r2SCAN+rVV10 gives the etch reaction ScF3(s) + 2 Htfac(g) → ScF(tfac)2(g) + 2 HF(g) (tfac = trifluoroacetylacetonate) of ScF₃(s) in Pm-3m an overall reaction energy per atom removed of 2.56 eV.